Simulation summary

## amorphous SiO2 with 4.1 OH per nm², MoOCl4 adsorbed, 1.45 nm² cell
rev-vdW-DF2//r2SCAN+rVV10 results
remark: not checked against measurements; one patch of a glass that a learned potential made; the slab has a lower form
adsorption energy for molecular (undissociated) adsorption, negative if favourable: -0.78 eV